When CsNiO$_{2}$ (space group P4$_{1}$2$_{1}$2, No. 92) is calculated with hybrid DFT (HSE06), the formation enthalpy is -1.16 eV/atom.